The reaction Hf-O + HBr → Hf-Br + H-O of one molecule with one Hf-O bond in amorphous HfSiO4 network (at one 1.99 Å bond picked for a low transition state, with the attacked Hf bonded to 5 O, and the leaving O to 1 Si and 1 Hf at an angle of 109° to the bond) was studied in PBE0-D3(BJ) on r2SCAN+rVV10 geometries (remark: not checked against measurements; a learned potential made the glass; the search is unsure in glasses with a metal), where its ΔE(free molecule + empty glass → pre-reaction complex) equals -0.54 eV.